La5MgGa4 (space group P4/mmm, tetragonal); DFT (r2SCAN); 5d orbital population per La atom (occupied states): 2.3; La 5d-band center vs. EF (occupied states): -1.73 eV; 4f orbital population per La atom (occupied states): 0.2; La 4f-band center vs. EF (occupied states): -0.95 eV; 4s orbital population per Ga atom (occupied states): 1.2; Ga 4s-band center vs. EF (occupied states): -5.92 eV
Ag2Al (space group P-62m); DFT (r2SCAN) (remark: metallic, and in good metals electrons carry most of the heat); Wiedemann–Franz estimate of κe at room temperature: 100 W m-1 K-1; B/G ratio: 2.70; speed of longitudinal sound waves: 4.46 km s⁻¹; shear-wave speed cs: 2.22 km s⁻¹; average elastic wave velocity vm: 2.49 km s⁻¹; characteristic Debye temperature Θ: 291 K; amorphous limit of the lattice thermal conductivity: 0.77 W m-1 K-1